First-principles data

Formula & Case & Theory & Remark & NQCC C_Q for Ga-71 [MHz] & EFG asymmetry parameter η \\
\hline
amorphous-phase InGaZnO4 & Ga atom (bonded to 5 O; 3.56 Å from the defect) at interstitial H (charge -1; as H on metal; nearest metals Zn at 1.6 Å, Zn at 1.7 Å, In at 3.2 Å, In at 3.2 Å and Ga at 3.3 Å) & r2SCAN & such values missed their lab check; a learned potential made the glass; usually not the lowest form at this charge & 13.8 & 0.25 \\